Q: What does r2SCAN+rVV10 give for a single Co adatom on Mo(110) under 3% of biaxial compression (remark: functionals disagree on its spin)?
A: The distance to the nearest Mo atom (at the easiest hop's saddle) is 2.41 Å, the height above the clean surface's outermost atom (at the easiest hop's saddle) is 1.97 Å, the Bader charge (at the easiest hop's saddle) is -0.11 e and the magnitude of its Hirshfeld spin moment (at the easiest hop's saddle) is 2.04 μB.